## Cu$_2$KS$_2$ (Pnma)
r2SCAN+rVV10 results
magnetic moment per atom: 0.0 μB/atom